Mo Σ7 (321)[-111] symmetric tilt GB (bcc) containing O, 1 solute atom per 0.93 nm²
functional: DFT-r2SCAN
remark: only its sign was checked against measurements
solute-induced change in the work of separation per solute atom in the Rice-Wang model, solute staying where cleavage leaves it (negative = embrittling): -1.45 eV
change in ideal work of separation per area, solute remaining where cleavage leaves it: -0.25 J/m²

Ti impurity at the fcc-Cu Σ13(431)[-111] STGB, 1 solute atom per 0.98 nm²
functional: DFT-PBEsol
remark: only its sign in r2SCAN was checked against measurements
solute-induced change in the work of separation per solute atom in the Rice-Wang model, solute staying where cleavage leaves it (negative = embrittling): 0.79 eV

Mg at the [1-100](11-21) STGB in hcp Ru (tilt axis [1-100], boundary plane (11-21)), 1 solute atom per 0.84 nm²
functional: RPBE
remark: only its sign in r2SCAN was checked against measurements
solute-induced change in the work of separation per solute atom in the Rice-Wang model, solute staying where cleavage leaves it (negative = embrittling): -1.08 eV